## CoSi2 (Fm-3m), free-standing 2.97 nm thick (111) film, 29 atomic layers, both faces Si-terminated and cut 1.53 Å above the next Si layer, 300 K, current along [10-1]
PBEsol on rescaled r2SCAN geometries results
remark: not checked against measurements
Sharvin conductance per width G_Sh/W at a Fermi-level offset of -0.2 eV: 31.6 G₀/nm
Sharvin conductance per width G_Sh/W at a Fermi-level offset of -0.1 eV: 29.7 G₀/nm
Sharvin conductance per width G_Sh/W at a Fermi-level offset of +0.1 eV: 27.3 G₀/nm
Sharvin conductance per width G_Sh/W at a Fermi-level offset of +0.2 eV: 25.3 G₀/nm

## interstitial O₂ in amorphous InGaZnO_x (In:Ga:Zn = 5:1:6), at a site beside a void where it rests at charge 0 as a triplet O2 molecule, with O bonded to Zn at 2.41 Å, and O bonded to Zn at 2.44 Å, Zn at 2.47 Å
DD-PBE0 results
remark: a learned potential made the glass; not checked against measurements, and a related check on crystals missed; one site in one model
effective U of the defect: 0.58 eV

## 4H-silicon carbide, point defect Cr_Si, 4H polytype, charge 0, spin 1, on the quasi-cubic site of Si, about C3v symmetry, nucleus: C with 3 Si at 1.87 to 1.88 Å and 1 Cr at 1.94 Å, 1.94 Å from the atom with the most spin, mean of 3 alike
r2SCAN on HSE06 geometries results
remark: in a test radical the isotropic part was over 25% off the all-electron value
carbon-13 contact hyperfine coupling: -17.6 MHz
anisotropic ¹³C HFC A_aniso (A∥ = A_iso + 2A_aniso): -1.03 MHz

## gas-phase reaction SiHMe(OEt)2 + H2O → SiMe(OH)(OEt)2 + H2
ωB97M-V//PBE0-D3(BJ) results
ΔrH(298 K): -108.8 kJ/mol
reaction Gibbs free energy at 298 K and 1 bar: -102 kJ/mol
reaction Gibbs free energy at 500 K and 1 bar: -97 kJ/mol
reaction Gibbs free energy at 700 K and 1 bar: -93 kJ/mol

## C2H2 adsorbed on Si0.5Ge0.5(100)-(2×1), with one H on each dimer atom, coverage 0.82 per nm², intact
r2SCAN+rVV10 results
remark: not checked against measurements; one random arrangement of the alloy; at best metastable, as a reacted form is lower in r2SCAN+rVV10
energy of adsorption, negative when adsorption is favorable: -0.14 eV

## silicon atom replacing tellurium in a free-standing 2H-MoTe₂ monolayer
r2SCAN+rVV10 results
remark: not checked against measurements
formation energy when neutral (from diamond-structure Si and solid Te): 1.58 eV

## AuCd-type MoIr
r2SCAN+SOC + Boltzmann transport results
remark: the same calculation in r2SCAN missed its lab check; the phonons aren't converged
ρ_a(295 K), phonon-limited: 14.4 micro-ohm cm
ρ_ph along the b axis at 295 K: 12.6 micro-ohm cm
electrical resistivity due to phonon scattering at 295 K, current along c: 13.3 micro-ohm cm
ρ_ph,avg at 295 K (average over directions): 13.4 micro-ohm cm

## fluorinated β-Ga₂O₃(010) with 11.6 F/nm², ligand transfer F* + Al(CH3)3 → CH3* + AlF(CH3)2, which hands CH3 to a top Ga atom (originally bonded to 3 F and 2 O), 1.37 nm² surface cell
r2SCAN+rVV10 results
remark: this method missed its lab check on barriers; the saddle may be that of another motion; the surface is metastable, as it has a lower form
transition-state energy relative to the separated reactants: -2.18 eV
E_a,rev (from the adsorbed products): 0.75 eV
overall activation energy with desorption included, taken as the largest climb from any state to a later one: 1.81 eV

## iridium (Ir) (Fm3̄m, No. 225), Cu on Ir's site at the coherent twin boundary on (111)
RPBE on r2SCAN geometries results
remark: not checked against measurements
ΔE_seg (site adjacent to the fault plane, nearest position, negative = segregation favored): -0.168 eV

## gas-phase dissociative electron attachment e⁻ + InMe2(OSiH3) → InMe(OSiH3) + CH3⁻
ωB97M-V//ωB97X-D3(BJ) results
remark: not checked against measurements
E_th (thermochemical, 0 K): 2.63 eV

## c-indium oxide, point defect Zn_In, charge 0, spin 1/2, on the In site with 6 O at a mean 2.19 Å, about C2 symmetry, nucleus: O with 1 Zn at 2.10 Å and 3 In at 2.22 to 2.42 Å, with the most spin, mean of 2 alike
DD-PBE0 on HSE06 geometries results
remark: a lower, rearranged state exists
¹⁷O isotropic hyperfine coupling constant: -49.6 MHz
¹⁷O dipolar hyperfine coupling T (A∥ = a_iso + 2T): -69.5 MHz
eQV_zz/h at the ¹⁷O nucleus: -7.71 MHz
spin density integrated over the atom's Voronoi cell: 0.442 electrons

## the product complex of the gas-phase ligand exchange MoF6 + Al(N(CH3)2)3 → Mo(N(CH3)2)F5 + Al(N(CH3)2)2F, singlet
PBE0-D3(BJ)//ωB97X-D3(BJ) (ωB97X-V for some structures) results
remark: not checked against measurements
enthalpy at 298 K with respect to the infinitely separated reactants: -198.2 kJ/mol

## loss of one Br atom from adsorbed SiBr₃N(CH₃)₂ to the surface, forming SiBr₂N(CH₃)₂* and Br*, on Si-terminated WSi₂(112) in the tetragonal phase
RPBE//rev-vdW-DF2 results
remark: the reactant is unbound in this method, so this means little
intrinsic activation energy of the surface step, from the adsorbed reactant: 0.65 eV

## Si–Si bond cleavage in the silicon cluster model Si(SiH₃)F₂-SiH₃ by HF and acetic acid in aqueous solution, reactants plus 3 explicit H2O, preformed etchant complex conc. 1 M, associative mechanism
PBE0-D3(BJ)/SMD//B3LYP-D4 results
remark: this method missed its lab check
free energy of the pre-reaction complex with respect to the isolated reactants at 25 °C: 25.5 kJ/mol
G(TS1) − ΣG(isolated reactants) at 25 °C (Si–F bond formation and 2 H transfers): 29.4 kJ/mol
ΔG(INT1, adduct) at 25 °C relative to separated reactants: 17.6 kJ/mol
relative Gibbs energy ΔG of INT2 (bond cleaved, incoming group bound to the central atom, 25 °C, separated reactants as zero): 78.9 kJ/mol
Gibbs free energy of the product complex relative to the separated reactants at 25 °C: -84.1 kJ/mol

## gas-phase dissociative electron attachment e⁻ + Ru(allyl)Cl(CO)3 → RuCl(CO)3 + allyl⁻
r2SCAN-D4//ωB97X-D3(BJ) results
remark: not checked against measurements
E_th (thermochemical, 0 K): 2.12 eV

## Sc adatom on ScSi(001) (CrB prototype, Sc/Si termination), unreconstructed surface
RPBE results
remark: the same calculation in r2SCAN missed its lab check on pure metals' adatoms; uses lower magnetic states in which it wasn't relaxed
migration energy along [100]: 1.24 eV
diffusion activation energy Q = E_f + E_m along [100], stoichiometric crystal at 300 °C: 2.64 eV
migration barrier across [100]: 1.71 eV
activation energy Q for diffusion transverse to [100], formation plus migration, at exact stoichiometry and 300 °C: 3.10 eV

## a-InGaZnO₄, Ga atom (neighbours O at 1.89, 1.90, 1.98 and 2.08 Å; H at 1.69 Å; nearest metal Ga at 3.09 Å; 1.69 Å from the defect) at an O vacancy holding two H (charge +2; as one H on metal and a hydroxyl; the missing O was bonded to 1 In and 2 Ga; nearest metals Ga at 1.9 Å, Ga at 2.1 Å, In at 2.3 Å, Zn at 2.9 Å and Zn at 3.1 Å)
HSE06 on r2SCAN geometries results
remark: such values missed their lab check; a learned potential made the glass; includes a lasting rearrangement of the glass
nuclear quadrupole coupling constant C_Q of ⁷¹Ga: 23.7 MHz
asymmetry parameter η of the electric field gradient tensor: 0.54

## bare Ru(0001), Cl atom (bonded to 3 Ru of the surface) of reacted Si(nPr)Cl3 (split into C3H7Cl2Si (on Ru) and Cl (on Ru)), coverage 0.99 per nm²
r2SCAN ΔSCF on r2SCAN+rVV10 geometries results
remark: its lab check passed, but had no case like this; other products may be lower
chlorine 2p3/2 electron binding energy below the Fermi level after calibration against a single experimental peak: 198.89 eV

## gas-phase dissociative ionization e⁻ + WO(OMe) → WO + OCH3⁺ (rearranged) + 2 e⁻
PBE0-D3(BJ)//ωB97X-D3(BJ) results
remark: not checked against measurements; a ground state's spin is unsure
E_th (thermochemical, 0 K): 11.86 eV

## individual Mo ad-atom on Mo(110) whose topmost layer has one in four atoms replaced by Mg
r2SCAN+rVV10 results
remark: the added element's arrangement is assumed
shortest interatomic distance to Mo at the top of the lowest hopping barrier: 2.21 Å
z_TS − z_top(clean) for the lowest-barrier hop: 1.52 Å
atoms-in-molecules (AIM) charge at the saddle point of the minimum-barrier hop: -0.26 e
magnitude of the adatom's Hirshfeld magnetic moment (spin only) at the easiest hop's transition state: 2.56 Bohr magnetons

## CH2N adsorbed on Al/Ni-terminated NiAl(110)
optB88-vdW//rev-vdW-DF2 results
remark: the same calculation in rev-vdW-DF2 missed its lab check
formation energy E_f with respect to gaseous CH₄, NH₃ and H₂: 1.12 eV

## hydroxylated (101) face of α-cristobalite (SiO₂) bearing 4.9 Q³ silanols per nm², etch step (*O)3HfF + HCl(g) → (*O)2HfClF···*OH (HCl adding across the Hf-O back bond; Hf in place of the reacting Si atom), 1.63 nm² surface cell
r2SCAN+rVV10 results
remark: this method missed its lab check on barriers; a lower adsorbed state, with the proton already passed, may exist
activation energy from the adsorbed state: 0.23 eV

## molybdenite (molybdenum disulfide) (P6₃/mmc, No. 194), point defect Ti_Mo
HSE06 results
remark: less sure for a partly filled d or f shell; this method missed its lab check
(-/2-) defect level above the top of the valence band: 0.83 eV
(-/2-) defect level below the bottom of the conduction band: 0.62 eV

## pristine TiN(100), reaction WF6 → WF6* (between the inhibitors) at a full inhibitor layer of butanethiol (bound by BuSH → C4H9S* + ½ H2; 5.6 per nm²), less one molecule per cell,, cell footprint 1.78 nm², gas pressure set to 10 Pa
transition-state theory on optB88-vdW//r2SCAN+rVV10 results
remark: not checked against measurements; from a constrained structure, not a true saddle; the inhibitors move aside, over an unknown barrier; the reference layer relaxed to a lower form; the top may be a constrained point on the way into the layer; with estimated vibrations
Arrhenius activation energy for reaction from the adsorbed state (400 °C): 0.24 eV
base-10 logarithm of the unimolecular rate constant from the adsorbed state in s⁻¹ at 400 °C: 10.4
log10 of the backward rate constant (s⁻¹) at 400 °C: 5.7
log10 of the forward rate per site in s⁻¹ at 400 °C, ignoring the reverse reaction: 3.0